Relaxed structures from a DFT study of interstitial B at the C core of the basal 30° Shockley partial in SiC (P63mc)

They can include metastable forms and reference structures, such as a clean host or a free molecule. Learned potentials proposed many of the starting structures, and made any amorphous part.

The defect in the dipole's cell (BC448Si448, charge -3), relaxed in r2SCAN:
897
Lattice="19.1785 -20.1684 -0.681 18.2296 20.1684 0.7312 0 0 12.3107" pbc="T T T"
C 15.421 -0.341 0.018
C 19.06 -2.838 0.141
Si 20.823 -2.201 0.121
C 17.265 -17.958 0.196
Si 20.832 -17.335 0.201
C 20.902 -5.355 0.235
Si 19.111 -4.732 0.218
C 13.771 -2.904 0.211
C 24.435 -2.802 0.179
Si 15.505 -2.228 0.152
Si 26.211 -2.138 0.193
C 15.551 -15.436 0.292
C 20.886 -15.442 0.256
Si 19.113 -14.815 0.267
C 19.145 -12.915 0.302
C 24.501 -12.924 0.325
Si 15.589 -12.293 0.333
Si 20.928 -12.294 0.301
C 15.594 -10.406 0.326
C 20.934 -10.399 0.305
Si 17.372 -9.778 0.303
Si 22.715 -9.765 0.326
C 17.367 -7.886 0.279
C 22.709 -7.862 0.315
Si 15.588 -7.27 0.292
Si 20.921 -7.247 0.28
C 15.575 -5.39 0.257
Si 13.796 -4.776 0.285
Si 24.477 -4.698 0.274
C 13.809 -12.906 0.373
C 10.258 -10.391 0.433
C 26.288 -10.403 0.386
Si 12.038 -9.774 0.378
C 12.035 -7.891 0.354
Si 10.258 -7.271 0.42
Si 26.287 -7.214 0.391
C 10.261 -5.394 0.435
C 26.283 -5.301 0.357
Si 28.071 -9.772 0.452
C 28.068 -7.858 0.476
Si 8.488 -4.769 0.52
Si 29.896 -4.701 0.543
Si 10.265 -2.305 0.458
C 31.673 -5.355 0.598
C 8.498 -2.89 0.587
C 29.939 -2.805 0.603
C 10.353 -0.458 0.638
C 3.226 -2.842 0.679
Si 5.011 -2.213 0.67
Si 31.753 -2.191 0.691
C 5.096 -0.322 0.768
C 31.876 -0.3 0.84
Si 3.335 0.315 0.787
Si 8.667 0.259 0.776
Si 35.416 0.324 0.843
Si 30.143 0.347 0.912
C 3.424 2.203 0.882
C 8.831 2.14 1.017
C 30.199 2.241 1.028
Si 7.04 2.796 0.954
Si 33.737 2.844 0.965
C 7.082 4.694 1.007
Si 5.297 5.337 0.973
Si 7.11 7.858 1.048
Si 28.481 2.971 1.143
Si 10.688 5.282 1.125
Si 32.019 5.369 1.075
C 10.689 7.204 1.129
C 12.484 4.649 1.25
C 28.488 4.826 1.166
Si 26.711 5.419 1.243
C 26.709 7.297 1.237
Si 12.469 7.843 1.205
Si 28.491 7.903 1.179
C 12.464 9.747 1.215
Si 24.929 10.404 1.234
C 24.931 12.285 1.232
Si 12.472 12.919 1.248
C 12.811 -0.43 1.314
C 24.997 2.252 1.313
Si 12.497 2.726 1.336
C 17.863 4.721 1.349
C 23.181 4.752 1.32
Si 16.071 5.339 1.317
Si 21.404 5.37 1.338
C 16.052 7.238 1.279
C 21.385 7.263 1.309
Si 17.826 7.871 1.301
Si 23.155 7.897 1.286
C 17.818 9.76 1.292
C 23.151 9.777 1.27
Si 14.247 10.384 1.26
Si 19.596 10.398 1.294
C 14.252 12.285 1.282
C 19.603 12.29 1.305
Si 17.827 12.914 1.311
Si 23.161 12.915 1.278
C 17.852 14.801 1.345
C 23.179 14.796 1.313
Si 16.081 15.436 1.342
Si 21.414 15.435 1.348
Si 25.077 0.352 1.432
C 14.332 2.169 1.398
C 19.705 2.213 1.416
Si 17.914 2.83 1.41
Si 23.224 2.865 1.367
C 16.13 17.33 1.404
Si 17.92 17.966 1.425
C 18.059 -0.326 1.549
C 23.346 -0.298 1.518
Si 14.474 0.275 1.521
Si 19.806 0.317 1.519
C 17.996 19.857 1.504
C 19.926 -17.959 1.725
Si 18.162 -17.33 1.743
C 16.4 -2.852 1.705
C 21.736 -2.825 1.684
Si 12.885 -2.284 1.737
Si 18.154 -2.214 1.665
Si 23.505 -2.182 1.682
C 18.214 -15.439 1.8
Si 16.446 -14.811 1.831
Si 21.787 -14.816 1.806
C 21.82 -12.914 1.84
Si 18.255 -12.295 1.844
C 18.262 -10.404 1.842
Si 20.041 -9.771 1.84
C 14.701 -7.889 1.842
C 20.034 -7.874 1.821
Si 18.251 -7.257 1.811
C 18.232 -5.369 1.769
C 23.586 -5.336 1.815
Si 16.446 -4.745 1.777
Si 21.787 -4.72 1.768
C 27.208 -2.723 1.814
B 11.356 -0.351 1.819
C 16.474 -12.915 1.865
Si 12.928 -12.279 1.921
Si 23.606 -12.295 1.86
C 12.929 -10.4 1.909
C 23.611 -10.395 1.872
Si 14.706 -9.778 1.868
Si 25.394 -9.762 1.916
C 25.389 -7.849 1.919
Si 12.922 -7.274 1.88
Si 23.6 -7.232 1.859
C 12.914 -5.395 1.858
Si 27.193 -4.656 1.902
Si 9.367 -9.771 1.979
C 9.365 -7.894 1.965
Si 7.592 -7.268 2.032
Si 28.966 -7.226 2.032
C 28.977 -5.321 2.05
Si 11.136 -4.776 1.975
C 11.116 -2.884 2.016
C 7.601 -5.394 2.064
Si 5.84 -4.744 2.123
Si 29.053 -2.159 2.143
Si 32.581 -4.725 2.161
C 5.871 -2.855 2.192
C 32.63 -2.829 2.229
Si 2.349 -2.204 2.228
Si 7.654 -2.242 2.168
Si 34.43 -2.2 2.27
C 7.762 -0.353 2.312
C 2.42 -0.313 2.303
Si 0.664 0.322 2.322
Si 5.995 0.297 2.331
Si 27.636 0.55 2.346
C 34.515 -0.308 2.369
Si 32.759 0.332 2.405
Si 4.332 2.825 2.441
C 29.272 -0.295 2.456
C 6.109 2.186 2.463
C 32.841 2.217 2.499
C 4.387 4.719 2.497
Si 9.749 2.742 2.637
Si 31.092 2.86 2.569
C 9.777 4.656 2.638
C 31.124 4.749 2.619
Si 7.989 5.314 2.57
C 8.005 7.226 2.594
C 27.617 2.368 2.706
Si 29.372 5.414 2.698
C 29.379 7.294 2.71
Si 9.791 7.843 2.658
C 9.787 9.752 2.68
Si 11.569 10.388 2.744
Si 25.852 2.918 2.824
C 25.825 4.79 2.799
Si 13.384 5.31 2.788
Si 24.055 5.395 2.844
C 13.372 7.219 2.756
C 18.721 7.251 2.846
C 24.044 7.281 2.823
Si 15.151 7.856 2.806
Si 20.494 7.882 2.845
Si 25.82 7.904 2.782
C 15.143 9.752 2.805
C 20.486 9.769 2.831
C 25.816 9.779 2.764
Si 16.924 10.39 2.829
Si 22.263 10.404 2.814
C 11.569 12.296 2.771
C 16.931 12.286 2.844
C 22.268 12.291 2.818
Si 15.152 12.912 2.831
Si 20.496 12.917 2.845
C 11.569 2.148 2.913
C 22.356 2.229 2.923
Si 15.227 2.808 2.926
Si 20.577 2.845 2.941
C 15.185 4.702 2.854
C 20.526 4.734 2.887
Si 18.744 5.356 2.881
C 15.177 14.803 2.865
C 20.517 14.801 2.879
Si 18.75 15.436 2.894
C 26.054 -0.249 2.987
Si 22.449 0.334 3.036
C 17.034 2.2 2.957
C 18.794 17.328 2.953
C 15.397 -0.341 3.091
C 20.704 -0.314 3.076
Si 17.144 0.304 3.063
C 19.058 -2.838 3.22
Si 15.502 -2.225 3.235
Si 20.819 -2.202 3.2
C 17.264 -17.957 3.272
Si 20.825 -17.331 3.278
C 20.883 -15.439 3.335
Si 19.11 -14.813 3.345
C 15.572 -5.382 3.335
C 20.901 -5.356 3.314
Si 19.11 -4.733 3.297
C 13.758 -2.866 3.309
C 24.451 -2.789 3.256
Si 26.239 -2.118 3.277
C 15.551 -15.435 3.368
C 19.143 -12.914 3.38
C 24.498 -12.919 3.403
Si 15.589 -12.294 3.41
Si 20.926 -12.292 3.379
C 15.595 -10.407 3.402
C 20.934 -10.398 3.383
Si 17.372 -9.777 3.381
Si 22.715 -9.765 3.404
C 12.035 -7.898 3.431
C 17.366 -7.883 3.356
C 22.708 -7.863 3.393
Si 15.587 -7.267 3.37
Si 20.921 -7.247 3.358
C 26.285 -5.301 3.433
Si 13.793 -4.762 3.373
Si 24.483 -4.691 3.351
C 13.809 -12.906 3.45
C 10.257 -10.391 3.51
C 26.288 -10.402 3.465
Si 12.039 -9.778 3.455
Si 28.071 -9.771 3.529
Si 10.253 -7.29 3.495
Si 26.287 -7.213 3.468
C 10.25 -5.425 3.51
C 28.068 -7.857 3.553
Si 8.482 -4.781 3.605
Si 29.895 -4.702 3.625
Si 11.475 0.283 3.566
C 31.673 -5.355 3.676
C 8.476 -2.907 3.685
C 29.936 -2.807 3.693
Si 10.229 -2.276 3.672
Si 4.992 -2.214 3.748
C 3.213 -2.845 3.754
Si 31.749 -2.187 3.776
C 5.053 -0.322 3.834
C 31.857 -0.297 3.937
Si 3.308 0.318 3.856
Si 35.417 0.325 3.918
Si 8.514 0.27 3.961
Si 30.103 0.354 4.007
C 3.414 2.207 3.959
Si 7.01 2.81 4.043
Si 33.737 2.845 4.042
C 8.782 2.149 4.111
C 30.202 2.239 4.112
C 7.071 4.704 4.087
Si 5.29 5.345 4.053
Si 7.109 7.859 4.128
Si 28.476 2.927 4.23
C 28.484 4.802 4.247
Si 10.69 5.293 4.204
Si 32.02 5.37 4.152
C 10.689 7.211 4.207
C 12.498 4.691 4.327
Si 26.714 5.412 4.321
C 26.71 7.293 4.314
Si 12.471 7.846 4.281
Si 28.49 7.904 4.256
C 12.465 9.749 4.292
C 23.15 9.776 4.347
Si 14.248 10.385 4.337
Si 24.928 10.402 4.311
C 24.929 12.283 4.308
Si 12.472 12.92 4.325
C 24.997 2.261 4.387
Si 12.525 2.797 4.411
Si 23.225 2.865 4.441
C 17.863 4.721 4.425
C 23.18 4.753 4.397
Si 16.072 5.34 4.392
Si 21.404 5.371 4.415
C 16.051 7.239 4.355
C 21.384 7.263 4.386
Si 17.826 7.871 4.378
Si 23.155 7.896 4.363
C 17.818 9.761 4.37
Si 19.597 10.398 4.372
C 14.253 12.286 4.359
C 19.603 12.29 4.382
Si 17.827 12.914 4.389
Si 23.159 12.912 4.354
C 17.852 14.801 4.423
C 23.173 14.793 4.389
Si 16.081 15.436 4.419
Si 21.409 15.433 4.424
C 10.085 -0.501 4.476
Si 25.114 0.369 4.493
C 14.345 2.185 4.471
C 19.705 2.213 4.493
Si 17.914 2.83 4.486
C 16.13 17.33 4.48
Si 17.919 17.966 4.501
C 18.052 -0.325 4.625
C 23.365 -0.29 4.578
Si 14.496 0.288 4.609
Si 19.801 0.317 4.595
C 17.995 19.858 4.579
Si 18.152 -2.213 4.744
C 12.798 -0.386 4.723
C 19.922 -17.958 4.804
Si 18.16 -17.329 4.821
C 18.231 -5.369 4.848
Si 21.788 -4.719 4.844
C 16.399 -2.851 4.785
C 21.739 -2.822 4.759
Si 23.509 -2.175 4.754
C 18.212 -15.439 4.878
Si 16.445 -14.811 4.909
Si 21.783 -14.812 4.885
C 16.474 -12.914 4.943
C 21.817 -12.911 4.918
Si 18.254 -12.294 4.922
Si 23.605 -12.295 4.939
C 18.262 -10.403 4.92
Si 14.709 -9.782 4.946
Si 20.04 -9.771 4.918
C 14.708 -7.898 4.919
C 20.033 -7.874 4.899
Si 18.25 -7.257 4.889
Si 23.6 -7.232 4.935
C 12.931 -5.422 4.934
C 23.587 -5.336 4.889
Si 16.445 -4.743 4.857
C 27.199 -2.734 4.895
Si 12.866 -2.27 4.862
Si 12.928 -12.28 4.998
C 12.93 -10.401 4.987
C 23.611 -10.394 4.951
Si 25.394 -9.761 4.994
C 9.363 -7.899 5.046
C 25.39 -7.847 4.997
Si 12.931 -7.289 4.957
Si 11.153 -4.836 5.032
Si 27.191 -4.659 4.98
Si 9.366 -9.774 5.059
Si 7.589 -7.274 5.111
Si 28.966 -7.228 5.111
C 7.591 -5.403 5.142
C 28.975 -5.325 5.129
C 11.164 -3.007 5.064
Si 5.828 -4.752 5.201
Si 32.583 -4.726 5.238
Si 7.595 -2.239 5.25
Si 29.024 -2.148 5.222
C 5.835 -2.868 5.27
C 32.636 -2.832 5.305
Si 2.344 -2.204 5.308
Si 34.433 -2.2 5.347
C 7.562 -0.352 5.409
C 2.411 -0.312 5.384
C 34.524 -0.309 5.445
Si 0.658 0.323 5.401
Si 5.888 0.309 5.422
C 29.16 -0.265 5.517
Si 32.772 0.333 5.474
C 6.079 2.195 5.545
Si 4.316 2.836 5.523
C 32.845 2.219 5.576
Si 31.096 2.863 5.644
C 4.379 4.727 5.576
Si 7.995 5.308 5.647
Si 9.776 2.729 5.705
C 9.79 4.649 5.712
C 31.125 4.751 5.696
C 8.008 7.223 5.672
Si 9.792 7.846 5.736
C 27.589 2.371 5.779
Si 29.374 5.416 5.767
C 13.376 7.23 5.836
C 29.379 7.294 5.784
C 9.788 9.754 5.758
C 25.815 9.777 5.842
Si 11.57 10.388 5.822
C 11.57 12.296 5.849
C 11.626 2.137 5.936
Si 25.837 2.928 5.898
C 15.189 4.708 5.933
C 25.82 4.797 5.879
Si 13.393 5.327 5.869
Si 24.051 5.399 5.922
C 18.721 7.251 5.923
C 24.042 7.283 5.901
Si 15.153 7.861 5.884
Si 20.494 7.882 5.923
Si 25.819 7.903 5.859
C 15.145 9.755 5.882
C 20.486 9.768 5.909
Si 16.926 10.391 5.906
Si 22.263 10.403 5.892
C 16.932 12.287 5.922
C 22.268 12.291 5.896
Si 15.153 12.912 5.909
Si 20.496 12.916 5.923
C 15.179 14.802 5.943
C 25.948 -0.287 6.042
C 17.039 2.202 6.035
C 22.36 2.229 6
Si 15.235 2.815 6.004
Si 20.579 2.845 6.018
C 20.527 4.734 5.964
Si 18.744 5.356 5.958
C 20.516 14.8 5.958
Si 18.748 15.436 5.972
C 18.79 17.328 6.031
C 10.19 -0.533 6.081
C 20.712 -0.313 6.149
Si 17.149 0.305 6.147
Si 22.46 0.335 6.104
Si 27.59 0.554 6.143
C 15.409 -0.337 6.177
Si 11.857 0.234 6.224
C 19.061 -2.838 6.296
C 24.435 -2.802 6.334
Si 15.502 -2.225 6.315
Si 20.823 -2.201 6.276
Si 26.211 -2.138 6.348
C 17.264 -17.957 6.352
Si 20.821 -17.329 6.358
C 15.55 -15.435 6.447
C 20.881 -15.438 6.413
Si 19.109 -14.812 6.423
C 17.367 -7.884 6.435
Si 15.587 -7.268 6.448
Si 20.921 -7.247 6.436
C 15.573 -5.385 6.413
C 20.903 -5.355 6.391
Si 19.111 -4.732 6.374
Si 24.477 -4.698 6.429
C 13.765 -2.881 6.396
C 13.808 -12.906 6.529
C 19.143 -12.913 6.458
C 24.502 -12.924 6.48
Si 15.589 -12.294 6.489
Si 20.926 -12.292 6.457
C 15.595 -10.408 6.482
C 20.934 -10.397 6.461
C 26.289 -10.403 6.542
Si 12.039 -9.779 6.533
Si 17.372 -9.777 6.459
Si 22.715 -9.764 6.482
C 12.035 -7.9 6.508
C 22.709 -7.861 6.471
Si 26.287 -7.213 6.546
C 26.283 -5.301 6.512
Si 13.793 -4.767 6.453
C 10.257 -10.393 6.589
Si 28.071 -9.771 6.607
C 28.068 -7.858 6.631
Si 10.253 -7.291 6.577
C 10.249 -5.429 6.585
Si 10.25 -2.34 6.571
Si 8.479 -4.785 6.675
Si 29.897 -4.701 6.698
C 8.479 -2.913 6.734
C 31.673 -5.355 6.753
C 3.206 -2.847 6.835
C 29.94 -2.805 6.758
Si 4.981 -2.214 6.831
Si 31.754 -2.191 6.847
C 5.013 -0.324 6.935
Si 8.631 0.228 6.888
Si 3.288 0.32 6.95
C 31.878 -0.3 6.995
Si 35.415 0.325 6.999
C 3.406 2.209 7.041
Si 30.144 0.347 7.068
Si 7.034 2.785 7.112
Si 33.736 2.844 7.121
Si 5.297 5.337 7.13
C 8.829 2.114 7.172
C 30.199 2.241 7.183
C 7.083 4.688 7.162
Si 32.019 5.369 7.231
Si 7.111 7.857 7.205
Si 28.481 2.971 7.299
C 28.489 4.826 7.321
Si 10.694 5.292 7.28
C 10.691 7.211 7.283
Si 28.49 7.901 7.335
C 12.501 4.688 7.395
Si 26.711 5.418 7.398
C 16.052 7.241 7.434
C 26.709 7.296 7.392
Si 12.472 7.849 7.36
Si 23.155 7.896 7.442
C 12.466 9.751 7.37
C 17.819 9.762 7.447
C 23.15 9.776 7.426
Si 14.249 10.386 7.415
Si 24.928 10.401 7.39
C 14.253 12.287 7.437
C 24.929 12.281 7.388
Si 12.473 12.92 7.403
Si 23.159 12.911 7.435
C 14.353 2.186 7.546
C 24.997 2.252 7.468
Si 12.53 2.789 7.477
Si 23.224 2.864 7.522
C 17.865 4.722 7.503
C 23.18 4.752 7.475
Si 16.075 5.343 7.471
Si 21.403 5.37 7.493
C 21.384 7.263 7.464
Si 17.827 7.872 7.456
Si 19.597 10.398 7.45
C 19.603 12.29 7.461
Si 17.827 12.914 7.467
C 17.852 14.801 7.502
C 23.171 14.79 7.47
Si 16.08 15.437 7.498
Si 21.407 15.432 7.504
Si 25.077 0.352 7.587
C 19.708 2.213 7.57
Si 17.917 2.832 7.564
C 16.129 17.33 7.56
Si 17.919 17.966 7.582
C 12.759 -0.37 7.749
C 18.064 -0.325 7.7
C 23.346 -0.298 7.673
Si 14.49 0.287 7.693
Si 19.809 0.318 7.672
C 17.994 19.858 7.663
C 21.737 -2.825 7.839
Si 18.156 -2.214 7.821
Si 23.505 -2.182 7.837
C 19.923 -17.958 7.884
Si 18.16 -17.329 7.9
C 18.232 -5.369 7.925
Si 16.447 -4.745 7.933
Si 21.787 -4.72 7.923
C 16.404 -2.852 7.861
Si 12.852 -2.252 7.925
C 18.213 -15.439 7.956
Si 16.446 -14.811 7.987
Si 21.787 -14.816 7.961
C 16.474 -12.915 8.021
C 21.82 -12.914 7.995
Si 18.254 -12.295 8
Si 23.607 -12.297 8.016
C 18.262 -10.404 7.998
C 23.611 -10.396 8.028
Si 14.707 -9.779 8.024
Si 20.04 -9.771 7.996
C 14.702 -7.893 7.997
C 20.034 -7.874 7.977
Si 12.922 -7.279 8.034
Si 18.251 -7.257 7.967
Si 23.6 -7.232 8.014
C 12.915 -5.407 8.01
C 23.586 -5.336 7.97
C 27.208 -2.723 7.969
Si 12.928 -12.28 8.077
C 12.929 -10.401 8.065
Si 9.366 -9.773 8.138
Si 25.395 -9.762 8.072
C 9.363 -7.897 8.127
C 25.39 -7.849 8.074
Si 11.138 -4.785 8.099
Si 27.194 -4.656 8.057
C 11.123 -2.916 8.102
Si 7.59 -7.271 8.19
Si 28.967 -7.227 8.188
C 7.596 -5.401 8.22
C 28.977 -5.321 8.205
Si 5.836 -4.747 8.277
Si 32.582 -4.725 8.317
C 5.858 -2.861 8.34
Si 7.637 -2.239 8.31
Si 29.054 -2.159 8.298
C 32.63 -2.829 8.385
Si 2.345 -2.205 8.389
Si 34.43 -2.2 8.426
C 7.688 -0.358 8.409
C 2.409 -0.313 8.477
C 34.515 -0.308 8.527
Si 0.659 0.323 8.487
Si 5.963 0.295 8.462
Si 27.636 0.55 8.501
C 29.272 -0.295 8.611
Si 32.759 0.332 8.561
C 6.101 2.184 8.616
Si 4.33 2.826 8.596
C 32.841 2.217 8.655
Si 31.092 2.86 8.725
C 4.387 4.72 8.652
Si 8 5.304 8.722
C 8.009 7.221 8.748
Si 9.79 2.717 8.772
C 9.793 4.646 8.784
C 31.124 4.749 8.775
Si 9.792 7.844 8.813
C 9.788 9.753 8.836
C 27.617 2.368 8.862
Si 13.392 5.324 8.944
Si 29.372 5.414 8.854
C 13.375 7.228 8.913
C 29.378 7.293 8.866
Si 25.82 7.903 8.937
C 25.816 9.777 8.921
Si 11.57 10.388 8.901
C 11.57 12.296 8.927
C 11.635 2.157 8.998
Si 25.852 2.917 8.979
C 15.19 4.709 9.009
C 20.526 4.734 9.043
C 25.825 4.79 8.955
Si 18.743 5.356 9.037
Si 24.054 5.395 8.999
C 18.721 7.252 9.002
C 24.043 7.281 8.979
Si 15.153 7.86 8.962
Si 20.493 7.882 9.001
C 15.145 9.754 8.96
C 20.486 9.768 8.988
Si 16.925 10.391 8.984
Si 22.263 10.403 8.97
C 16.932 12.287 9
C 22.268 12.29 8.976
Si 15.153 12.913 8.987
Si 20.496 12.916 9.002
C 15.178 14.803 9.021
C 20.516 14.8 9.038
C 26.054 -0.249 9.143
C 17.043 2.202 9.112
C 22.356 2.229 9.079
Si 15.239 2.816 9.081
Si 20.577 2.845 9.097
Si 18.749 15.436 9.052
C 18.791 17.328 9.112
C 15.422 -0.341 9.243
C 20.706 -0.314 9.23
Si 11.799 0.254 9.227
Si 17.159 0.305 9.218
Si 22.45 0.335 9.191
C 17.264 -17.958 9.429
Si 20.831 -17.334 9.435
C 19.061 -2.838 9.375
C 24.451 -2.789 9.411
Si 15.5 -2.229 9.386
Si 20.821 -2.201 9.355
Si 26.239 -2.118 9.433
C 15.551 -15.435 9.525
C 20.886 -15.442 9.49
Si 19.112 -14.815 9.5
C 19.144 -12.915 9.535
Si 20.927 -12.294 9.535
C 20.934 -10.399 9.539
Si 17.372 -9.777 9.537
C 17.366 -7.884 9.512
C 22.708 -7.863 9.549
Si 15.586 -7.267 9.525
Si 20.921 -7.247 9.514
C 15.571 -5.385 9.489
C 20.902 -5.356 9.469
Si 13.79 -4.765 9.523
Si 19.111 -4.733 9.452
Si 24.483 -4.691 9.506
C 13.758 -2.883 9.457
C 13.809 -12.906 9.606
C 24.501 -12.924 9.557
Si 15.589 -12.293 9.566
C 15.595 -10.407 9.559
C 26.289 -10.404 9.62
Si 12.038 -9.776 9.61
Si 22.715 -9.766 9.559
C 12.034 -7.896 9.586
Si 26.287 -7.213 9.623
C 26.285 -5.301 9.588
C 10.234 -0.466 9.569
C 10.257 -10.391 9.667
Si 28.071 -9.772 9.685
C 28.068 -7.858 9.708
Si 10.257 -7.276 9.651
C 10.256 -5.406 9.659
Si 10.244 -2.25 9.659
C 31.672 -5.355 9.831
Si 8.487 -4.769 9.751
Si 29.895 -4.702 9.78
C 8.489 -2.902 9.813
C 29.935 -2.807 9.848
C 3.222 -2.843 9.912
Si 5.006 -2.214 9.903
Si 31.748 -2.187 9.932
C 5.083 -0.324 10.001
Si 8.668 0.25 9.958
Si 3.329 0.315 10.022
C 31.857 -0.297 10.092
Si 35.417 0.325 10.078
C 3.422 2.204 10.116
Si 30.102 0.354 10.163
C 8.823 2.138 10.242
Si 7.042 2.792 10.183
Si 33.737 2.844 10.198
C 7.082 4.693 10.238
Si 5.298 5.337 10.206
C 30.202 2.239 10.267
Si 32.02 5.37 10.309
Si 7.112 7.856 10.281
Si 28.475 2.927 10.386
C 28.484 4.802 10.403
Si 10.694 5.288 10.354
C 10.69 7.208 10.361
Si 12.471 7.843 10.439
Si 28.49 7.904 10.412
C 12.465 9.747 10.449
C 24.996 2.261 10.543
Si 12.534 2.791 10.535
C 12.501 4.687 10.473
Si 26.713 5.413 10.476
C 16.051 7.239 10.513
C 21.384 7.263 10.542
C 26.71 7.294 10.47
Si 17.826 7.871 10.535
Si 23.155 7.896 10.519
C 17.818 9.761 10.525
C 23.15 9.776 10.504
Si 14.248 10.384 10.493
Si 19.596 10.397 10.528
Si 24.928 10.403 10.468
C 14.253 12.285 10.515
C 19.603 12.29 10.539
C 24.931 12.284 10.467
Si 12.472 12.919 10.481
Si 17.827 12.914 10.545
Si 23.161 12.914 10.512
C 23.177 14.794 10.548
Si 25.114 0.369 10.649
C 14.359 2.186 10.622
Si 17.914 2.831 10.645
Si 23.225 2.865 10.597
C 17.862 4.721 10.582
C 23.18 4.753 10.553
Si 16.071 5.34 10.551
Si 21.404 5.371 10.571
C 17.852 14.801 10.58
Si 16.081 15.436 10.576
Si 21.413 15.435 10.581
C 16.13 17.33 10.638
C 12.814 -0.377 10.703
C 23.364 -0.29 10.734
C 19.706 2.213 10.65
Si 17.92 17.966 10.66
C 17.995 19.857 10.742
C 18.061 -0.325 10.78
Si 14.518 0.286 10.756
Si 19.806 0.318 10.751
C 16.402 -2.853 10.935
C 21.739 -2.822 10.914
Si 18.155 -2.213 10.897
Si 23.509 -2.175 10.91
C 19.928 -17.96 10.96
Si 18.163 -17.331 10.977
C 18.214 -15.44 11.033
Si 21.79 -14.818 11.039
Si 18.25 -7.258 11.044
C 18.232 -5.37 11.003
C 23.587 -5.336 11.045
Si 16.446 -4.746 11.01
Si 21.789 -4.718 11
Si 12.865 -2.247 10.985
Si 16.446 -14.811 11.065
C 16.474 -12.915 11.099
C 21.821 -12.915 11.073
Si 18.255 -12.295 11.077
Si 23.607 -12.297 11.093
C 12.929 -10.398 11.143
C 18.262 -10.404 11.075
C 23.611 -10.396 11.105
Si 14.707 -9.778 11.101
Si 20.041 -9.772 11.073
Si 25.395 -9.762 11.149
C 14.702 -7.892 11.074
C 20.034 -7.874 11.055
Si 12.922 -7.278 11.11
Si 23.6 -7.232 11.09
C 12.914 -5.407 11.085
Si 27.191 -4.659 11.135
C 27.199 -2.734 11.05
Si 12.928 -12.278 11.154
Si 9.368 -9.767 11.215
C 9.368 -7.887 11.203
C 25.39 -7.848 11.152
Si 11.142 -4.774 11.18
C 11.128 -2.906 11.191
Si 7.593 -7.266 11.267
Si 28.966 -7.228 11.266
C 7.602 -5.394 11.298
C 28.974 -5.325 11.284
Si 5.842 -4.743 11.355
Si 32.583 -4.726 11.393
C 5.871 -2.856 11.422
Si 7.652 -2.232 11.383
Si 29.024 -2.148 11.378
C 32.635 -2.832 11.46
Si 2.355 -2.205 11.464
Si 34.432 -2.2 11.502
C 2.43 -0.313 11.546
C 7.749 -0.347 11.513
C 34.522 -0.309 11.601
Si 0.67 0.321 11.561
Si 6.005 0.297 11.552
Si 32.771 0.333 11.63
C 29.159 -0.265 11.672
C 6.114 2.186 11.693
C 32.844 2.219 11.732
Si 4.339 2.824 11.673
C 4.389 4.718 11.729
Si 9.781 2.722 11.837
Si 31.096 2.863 11.799
Si 7.998 5.305 11.799
C 8.008 7.221 11.827
C 27.588 2.371 11.935
C 9.791 4.645 11.863
C 31.125 4.751 11.852
Si 29.374 5.416 11.923
C 29.379 7.295 11.94
Si 9.792 7.842 11.891
C 9.788 9.752 11.914
C 11.627 2.134 12.048
C 25.82 4.797 12.034
Si 13.383 5.307 12.03
C 13.371 7.217 11.995
Si 15.15 7.856 12.041
Si 25.82 7.905 12.014
C 15.143 9.751 12.038
C 25.818 9.78 11.998
Si 11.569 10.387 11.978
Si 22.264 10.404 12.048
C 11.57 12.295 12.004
Si 11.843 0.246 12.11
Si 25.837 2.928 12.054
C 15.185 4.703 12.092
C 20.527 4.734 12.12
Si 18.744 5.356 12.115
Si 24.051 5.399 12.077
C 18.721 7.251 12.08
C 24.043 7.284 12.056
Si 20.494 7.882 12.078
C 20.487 9.768 12.065
Si 16.924 10.389 12.062
C 16.931 12.286 12.078
C 22.269 12.292 12.053
Si 15.152 12.912 12.065
Si 20.496 12.917 12.079
C 15.178 14.802 12.098
C 20.519 14.802 12.114
Si 18.751 15.437 12.129
C 25.948 -0.287 12.197
C 17.035 2.201 12.194
C 22.36 2.229 12.156
Si 15.227 2.809 12.163
Si 20.578 2.845 12.175
C 18.797 17.329 12.188
C 20.712 -0.313 12.307
Si 17.155 0.303 12.3
Si 22.46 0.335 12.261
Si 27.59 0.554 12.298
